Computed values

Crystal	Space group	Method	Remark	Result
MgRu2O6	P-31m	DFT-HSE06	the magnetic order is undecided	total magnetic moment per atom 0.00 μB/atom
Bi2 O5 Ru1	Immm, #71	r²SCAN+rVV10	-	maximum local magnetic moment 0.81 μ_B; magnetization 0.00 T; ferromagnetic stabilization energy relative to the lowest competing magnetic order -141 meV per magnetic atom